DFT results

When a sheet of CoAlCl6 (C2) (3 layers) is calculated with r2SCAN+rVV10, the mean distance to the nearest neighbour is 2.257 Å, the height between the outermost atoms is 14.07 Å and the mean spacing of the layers is 5.736 Å. When carbon incorporated on the nitrogen sublattice (CN) (next to 1 Hf and 5 Ti) in Ti₃HfN₄ (I4/mmm, No. 139) (on 1 of 16 sublattice sites) is calculated with DFT (r2SCAN), the density of states within about 0.4 eV of the Fermi level is 0.403 states/eV per atom. We ran DFT-PBEsol on Rh₃NiCo₄Ru₄ (Fmm2, No. 42) and found that its volume is 12.3 Å³/atom. When a neutral vacant ruthenium site (Va_Ru) in RuV₇ (Im3̄m, No. 229) (supercell size: 32 atoms, chemical potential limit: Ru-rich) is calculated with AM05, the formation energy is 4.52 eV. We ran PBEsol+D3 on Al₃AsSb₂ (I4̄m2, No. 119) and found that its mean electron effective mass is 0.13 m_e. We ran DFT (r2SCAN) on PtRu₆ (R3̄m, No. 166) and found that its density of states within about 0.2 eV of the Fermi level is 1.077 states/eV per atom. When the (010) surface of Al3PAs2 (Cmc21) (10.3 Å film) is calculated with TASK, the ionization energy is 5.80 eV. When Ir₂V₄NbZr (Pm, No. 6) is calculated with DFT (r2SCAN), the density of states within about 0.4 eV of the Fermi level is 0.748 states/eV per atom and the energy of mixing from ZrNb5Ir2 and ZrV5Ir2 in the P-4m2 structure is 17.55 meV/atom. When the (010) surface of K4ThO4 (C2/m) (5.6 Å film) is calculated with hybrid DFT (HSE06), the mean distance to the nearest neighbour is 2.361 Å, the distance between the film's outermost nuclei is 4.225 Å and the shortest distance between two atoms is 2.088 Å. When YHf2Zr3N6 (C2/m) is calculated with DFT-PBEsol, the density of states within about 0.4 eV of the Fermi level is 0.294 states/eV per atom, the shear modulus (Hill average) is 159.1 GPa, the Young's modulus (Hill average) is 395.1 GPa, the Poisson's ratio (Hill average) is 0.242, the longitudinal speed of sound in a polycrystal is 7.098 km/s and the transverse speed of sound in a polycrystal is 4.143 km/s. We ran hybrid DFT (HSE06) on the (112̄0) Ni₃CoFe₂ surface (P3̄m1, No. 164) (thickness t = 4.9 Å) (remark: doubtful: the cells may be in different spin or electronic states, so their differences needn't come from the stated change) and found that its work function is 3.90 eV. We ran DFT-PBEsol on a (110)-cut slab of ZnPd₂Sc₃ (approximately 9 Å thick, with Ni on the outermost Pd sites) and found that its density of states within about 0.2 eV of the Fermi level is 0.787 states/eV per atom.